DFT results

With r2SCAN+rVV10, we obtain for Zn3CdSb8O16 (C2, No. 5) a magnetization M of 0.00 Bohr magnetons per atom. With r2SCAN, we obtain for the terbium copper germanide TbCu2Ge2 (I4/mmm, No. 139) a ΔHf of -0.57 eV/atom. Calculations on wurtzite AlN (P63mc) (temperature: 300, grain: 20, mass of: N, mass: 86.6) with Boltzmann equation in r2SCAN+rVV10, with N's mass set to 86.6 yield a Tr(κph)/3 at T = 300 K from the phonon Boltzmann equation at the r2SCAN level, with one atomic species assigned a different mass of 181.77 W/mK, a lattice thermal conductivity along the most conductive direction at 300 K (BTE, r2SCAN, atomic mass of one element changed) of 183.88 W/mK, a lattice thermal conductivity along the least conductive direction at 300 K (BTE, r2SCAN, one element's atomic mass modified) of 177.54 W/mK, a r2SCAN-BTE phonon thermal conductivity anisotropy factor (highest/lowest direction) at 300 K after changing the atomic mass of one element of 1.04, an isotopically pure average lattice thermal conductivity at 300 K (r2SCAN, BTE, one element's mass changed) of 182.82 W/mK and a mean fractional linewidth ⟨Γ/ω⟩ at T = 300 K from the phonon BTE (r2SCAN, one element assigned a different mass) of 0.33 %. Calculations on the erbium copper oxide ErCuO2 (P63/mmc, No. 194) with r2SCAN+U yield a ΔHf of -2.73 eV/atom. With r2SCAN+rVV10, we obtain for InSb10Te (P3m1, No. 156) an avg. imaginary dielectric constant from band-to-band transitions (800–2500 nm) of 47.3, a mean absorption cross section per unit volume of a small sphere in water at wavelengths from 700 to 1350 nm of 2.3 μm² per μm³ and a mean absorption cross section per unit volume of a small sphere in water at wavelengths from 400 to 700 nm of 8.3 μm² per μm³. Calculations on the copper gold niobium selenide Cu3Au3Nb2Se8 (P222, No. 16) with HSE06 yield a calculated band gap of 1.74 eV. With r2SCAN, we obtain for the aluminum molybdenum oxide Al2Mo3O8 (P63mc, No. 186) a V/N of 10.3 Å^3/atom. Calculations on a (010)-oriented surface of copper platinum oxide CuPt3O4 (Pmna, No. 53) with r2SCAN+rVV10 (remark: may be polar) yield a surface energy per unit area of 1.80 J/m². Calculations on ilmenite-type VCuO3 (R-3, No. 148) with perturbation theory (r2SCAN) yield an ion-clamped dielectric constant passed to AMSET of 17.6. Calculations on SiSe (P63mc, No. 186) with HSE06 yield a calculated Eg (direct) of 2.76 eV, a ρ of 2.69 g cm⁻³ and an energy relative to competing phases of 456 meV/atom. With r2SCAN, we obtain for the lead titanium oxide PbTi2O5 (Pbam, No. 55) a bulk modulus B of 145 GPa. With r2SCAN, we obtain for the yttrium thorium boride YThB5 (Pc, No. 7) a ΔHf of -0.60 eV/atom. In the lab, B2O3 (phase not stated) shows a formation enthalpy of -1273 kJ/mol (298 K). With HSE06, we obtain for B2O3 (Aea2, No. 41) a ΔHf of -2.45 eV/atom. Calculations on SrNi2Ge (P63/mmc) with PBEsol yield a net transport spin polarization along the majority-spin direction of 0.00 % and a plasma frequency anisotropy ωp,mid/ωp,min of 3.6. With rev-vdW-DF2, we obtain for SbTe (P-3m1) a ρ of 6.38 g cm⁻³, an energy relative to competing phases of 239 meV/atom and a N(EF) of 0.63 per eV per atom. Calculations on the (01-15) surface of Tl2BiInSe4 (R-3m) with r2SCAN yield a surface energy per unit area of 0.27 J/m². With r2SCAN, we obtain for MgYSeS (Cmcm, No. 63) a magnetization M of 0.00 Bohr magnetons per atom. With r2SCAN, we obtain for GaGe2Si4As (Pmm2, No. 25) a V/N of 21.4 Å^3/atom. With r2SCAN+U, we obtain for Cs2TiO3 (Cmce) a bulk modulus B of 30 GPa. With r2SCAN, we obtain for GaAlP2 (P-4m2) a V/N of 20.4 Å^3/atom. Calculations on the lithium scandium zirconium nitride LiSc5Zr3N9 (Imm2, No. 44) with r2SCAN yield a bulk modulus B of 215 GPa. With r2SCAN, we obtain for AlMgCaNaS4 (Pc, No. 7) a calculated band gap of 3.96 eV. With r2SCAN's bands fitted to HSE06's (with spin-orbit coupling), we obtain for CeOBr2 (P63/mmc, No. 194) a HSE06+SOC band gap of the bands used of 1.76 eV. Calculations on Tl4Si2Te5Se (P-1, No. 2) with r2SCAN+rVV10 yield a bulk modulus B of 23 GPa. With r2SCAN+U, we obtain for V2TaTiO5N (P1, No. 1) a V/N of 11.0 Å^3/atom. With r2SCAN, we obtain for the aluminum chloride AlCl3 (Fddd, No. 70) (temperature: 300) a κL along c at 300 K (r2SCAN-BTE) of 4.96 W/mK and a r2SCAN isotope effect P = (κ_pure − κ_nat)/κ_nat on the lattice thermal conductivity at 300 K of 1.3 %. As measured, ZnGeAs2 (I-42d) has a band gap of 1.15 eV. With HSE06, we obtain for ZnGeAs2 (P-4m2, No. 115) a calculated band gap of 0.19 eV. Calculations on intermetallic Nb7Bi (Im-3m, No. 229) with r2SCAN yield a V/N of 18.7 Å^3/atom. Calculations on Co2RhS4 (Imma) with r2SCAN yield a magnetization M of 0.00 Bohr magnetons per atom. With PBEsol, we obtain for a (301)-oriented surface of intermetallic TiPdPb (Pnma, No. 62) a surface energy per unit area of 1.30 J/m². With Ziman's formula (on r2SCAN's electron-phonon coupling, with PBEsol's spin-orbit correction), we obtain for the osmium boride Os2B (P63/mmc, No. 194) (spin-orbit: if heavy) a (1/ρ)(dρ/dT) of the phonon-limited resistivity at 300 K in r2SCAN with any SOC correction of 0.401 % per K. Calculations on MgNbO3 (R-3) with r2SCAN yield a V/N of 11.1 Å^3/atom.